reaction Ru(cod)(CO)3* + O* → Ru(cod)(CO)2* + CO2* on Ru(0001) precovered with 7.5 O per nm², 1.59 nm² cell, cod: 1,5-cyclooctadiene by optB88-vdW//rev-vdW-DF2 (remark: the same calculation in rev-vdW-DF2 missed its lab check on clean surfaces' barriers; a ligand is bound by another atom than usual; the barrier may be too low, as DFT didn't follow the whole path; DFT didn't follow the whole path) -> transition-state energy relative to the separately adsorbed reactants 1.82 eV
the reaction IrCp(CO)2* + O* → Ir(cyclo[CCHCHCHCH])(CO)2* + OH* on Ir(111) precovered with 7.4 O per nm², 1.61 nm² cell by RPBE//rev-vdW-DF2 -> transition-state energy relative to the separately adsorbed reactants 1.98 eV
elementary step Al(N(CH3)2)2* + ZrI4* → Al(N(CH3)2)2I* + ZrI3* over the Al-terminated D023 ZrAl3(110) slab by rev-vdW-DF2 (remark: this method missed its lab check) -> transition-state energy relative to the separately adsorbed reactants 0.52 eV
HfSi(210) surface step from Si2H6* + Br* to SiH3SiH2* + HBr* (reaction on the Si-terminated slab, bulk cell b < c < a) by RPBE//rev-vdW-DF2 (remark: an adsorbate has partly split) -> transition-state energy relative to the separately adsorbed reactants 1.84 eV